Calculated properties

Task: estimate the RPBE on rescaled r2SCAN geometries result for a free-standing 0.66 nm thick (110) film of Os2Al3 in I4/mmm (3 atomic layers) (remark: not checked against measurements).
Answer: excess energy over the bulk crystal (0 K) 0.521 eV/atom and excess energy per nominal surface area (0 K) 1.97 J/m²

Task: estimate the r2SCAN meta-GGA result for Al-site Ga near the a-Al2O3/a-InGaZn4O7 interface (within a-Al2O3, 1.0 Å beyond interface 2, first shell of 5 O) (remark: one site in one model; shallow levels aren't counted).
Answer: stable charge across the gap of amorphous InGaZn4O7 0.00 e

Q: What does HSE06-D3(BJ)//r2SCAN+rVV10 with a ωB97M-V cluster correction give for the reaction GeH3SiH3(g) + H* → GeH3* + SiH4(g) (exchange with a surface group; the molecule's Ge atom gives one of its own H atoms to the leaving group, and takes the surface's) at a surface Si atom on (111)-oriented Si surface capped with H atoms (computational cell spanning 1.15 nm^2) (remark: not checked against measurements)?
A: The activation barrier (from the adsorbed state) is 1.55 eV, the transition-state energy (relative to the separated reactants) is 1.24 eV, the reverse barrier (from the adsorbed products) is 1.86 eV and the overall barrier (largest rise from any state to a later one, desorption included) is 1.55 eV.

Task: estimate the transition-state theory on r2SCAN+rVV10 result for an adsorbed Al monomer on compressively strained Pt(111) (3%, biaxial) (remark: not checked against measurements; probably depends on the cell's size; the prefactor is assumed, and may be tenfold off).
Answer: rate per path of hopping in the easiest direction (25 °C) 3.7e+08 s⁻¹, rate per path of hopping in the easiest direction (100 °C) 3.3e+09 s⁻¹, rate per path of hopping in the easiest direction (250 °C) 4.3e+10 s⁻¹ and rate per path of hopping in the easiest direction (400 °C) 1.9e+11 s⁻¹